Computed values

* CaSrTi2O6 [No. 25], +0.75% strain applied along the [100] axis: PBE+U strain energy Es 0.444 meV per atom, uniaxial stress (tension positive) 1.629 GPa
* ordered Ge0.25Si0.75O2 [No. 5], +0.8% strain applied along the [010] axis: rigid-ion Morse (force field) strain energy Es 0.114 meV per atom, uniaxial stress (tension positive) 0.312 GPa
* ZrMo2ReS8 [P3m1], +2.4% biaxial strain in the (0001) plane, other dimensions held: PBE+D3(BJ) strain energy Es 14.56 meV per atom, mean in-plane stress σ∥ (positive = tensile) 5.469 GPa
* MgScAlO4 [R3m], +1.5% biaxial strain in the (0001) plane: MACE-MPA-0 (machine-learned potential) strain energy Es 4.532 meV per atom, mean in-plane stress σ∥ (positive = tensile) 4.232 GPa
* Mg2HgZnO4 [No. 123], (100) biaxial strain, ε = +1.5%: MACE-MPA-0 (machine-learned potential) strain energy Es 2.006 meV per atom, mean in-plane stress σ∥ (positive = tensile) 1.826 GPa
* AuTe2I [Pmma], -1.6% uniaxial strain along [010]: PBEsol strain energy Es 1.810 meV per atom, uniaxial stress (tension positive) -1.253 GPa
* HfTiVN3 [No. 107], (001) biaxial strain, ε = -1%: MACE-MPA-0 (machine-learned potential) strain energy Es 3.575 meV per atom, mean in-plane stress σ∥ (positive = tensile) -5.755 GPa
* perovskite ETO [No. 221], (110) biaxial strain, ε = +1.2%: SevenNet-0 (machine-learned potential) strain energy Es 3.503 meV per atom, mean in-plane stress σ∥ (positive = tensile) 3.776 GPa
* Hf3NbO8 [No. 115], (110) biaxial strain, ε = +0.8%: r²SCAN strain energy Es 1.570 meV per atom, mean in-plane stress σ∥ (positive = tensile) 3.213 GPa
* Zr3NbC4 [No. 166], +2% biaxial (0001) strain at constant perpendicular cell length: PET-OMat-S (machine-learned potential) strain energy Es 16.85 meV per atom, mean in-plane stress σ∥ (positive = tensile) 10.28 GPa
* Ti4C3 [No. 160], +2% strain applied along the [0001] axis: MEAM (force field) (remark: doubtful: it relaxed to a cell whose proportions differ from the given one's by over 8%) strain energy Es 4.195 meV per atom, uniaxial stress (tension positive) 5.551 GPa
* Re3B [Cmcm], +1% uniaxial strain along [010]: PET-OMat-S (machine-learned potential) strain energy Es 1.165 meV per atom, uniaxial stress (tension positive) 2.938 GPa
* 2H-copper gallium oxide [No. 194], (0001) biaxial strain, ε = +0.8%: AM05 strain energy Es 1.181 meV per atom, mean in-plane stress σ∥ (positive = tensile) 2.134 GPa
* ordered Sn0.5Si0.5O2 [No. 65], (010) biaxial strain, ε = +1%: PBE strain energy Es 3.903 meV per atom, mean in-plane stress σ∥ (positive = tensile) 6.380 GPa
* zinc sulphide [No. 156], (0001) biaxial strain, ε = -2%: PET-OMAD-S+D3(BJ) (machine-learned potential) strain energy Es 7.735 meV per atom, mean in-plane stress σ∥ (positive = tensile) -3.379 GPa
* WS2 [P63/mmc], -2.4% biaxial strain in the (0001) plane: PET-MAD-S 1.6+D3(BJ) (machine-learned potential) strain energy Es 21.45 meV per atom, mean in-plane stress σ∥ (positive = tensile) -8.089 GPa
* dipotassium sodium hexafluoroaluminate [No. 225], (111) biaxial strain, ε = +2%: PBE strain energy Es 2.986 meV per atom, mean in-plane stress σ∥ (positive = tensile) 1.590 GPa
* Ta4CN [No. 149], +1.6% biaxial (11-20) strain at constant perpendicular cell length: PET-MAD-S 1.6 (machine-learned potential) strain energy Es 12.29 meV per atom, mean in-plane stress σ∥ (positive = tensile) 8.935 GPa
* Bi2AsSb3Se4Te5, sheet, -2.4% uniaxial strain along a shortest lattice vector: CHGNet 0.3.0 (machine-learned potential) strain energy Es 0.933 meV per atom, σ2D (uniaxial, tensile positive) -0.172 N/m
* PtCo2Ni [No. 156], uniaxial strain ∥ [1-100]: -2.4%, transverse dimensions constant: MACE-MPA-0 (machine-learned potential) strain energy Es 8.624 meV per atom, uniaxial stress (tension positive) -9.517 GPa
* ZnPdO2 [No. 53], (010) biaxial strain, ε = -2%: MACE-MPA-0 (machine-learned potential) strain energy Es 4.958 meV per atom, mean in-plane stress σ∥ (positive = tensile) -3.116 GPa
* WZ indium(III) arsenide, [1-100], [11-20] shear strain component = +1.5%: PET-MAD-S 1.6 (machine-learned potential) strain energy Es 0.443 meV per atom, shearing stress (τ) 0.361 GPa
* KSrCO3F [P-6m2], +3% uniaxial strain along [0001]: PBE+D3(BJ)-ATM strain energy Es 3.882 meV per atom, uniaxial stress (tension positive) 2.429 GPa
* CoNi3Si4 [No. 6], (010) biaxial strain, ε = +1.5%: GFN1-xTB (tight binding) strain energy Es 2.005 meV per atom, mean in-plane stress σ∥ (positive = tensile) 1.637 GPa
* VWC2 [P-6m2], +6.75% shear strain between [1-100] and [0001]: PET-OMAD-S (machine-learned potential) strain energy Es 20.15 meV per atom, shearing stress (τ) 8.520 GPa
* MnRu2Al [No. 139], (001) biaxial strain, ε = -2%: PET-OMat-S (machine-learned potential) strain energy Es 10.60 meV per atom, mean in-plane stress σ∥ (positive = tensile) -6.557 GPa
* Hf4CN3 [No. 12], (001) biaxial strain, ε = -3%: PBE (remark: doubtful) strain energy Es 39.66 meV per atom
* zinc-blende cadmium selenide [No. 216], [001], [110] shear strain component = +1.5%: PET-OMat-S (machine-learned potential) strain energy Es 0.444 meV per atom, shearing stress (τ) 0.321 GPa
* magnesium metasilicate [No. 161], -2.4% strain applied along the [1-100] axis: rigid-ion Morse (force field) strain energy Es 4.824 meV per atom, uniaxial stress (tension positive) -7.401 GPa
* hexagonal-diamond germanium, uniaxial strain ∥ [11-20]: +3%, transverse dimensions constant: GFN1-xTB (tight binding) strain energy Es 7.472 meV per atom, uniaxial stress (tension positive) 3.147 GPa
* TiMo3S8 [No. 187], (0001) biaxial strain, ε = -3%: PBE+D3(BJ) strain energy Es 28.16 meV per atom, mean in-plane stress σ∥ (positive = tensile) -8.785 GPa
* ordered Hg0.5Zn0.5Se [No. 160], (11-20) biaxial strain, ε = +2.4%: LDA strain energy Es 8.573 meV per atom, mean in-plane stress σ∥ (positive = tensile) 2.375 GPa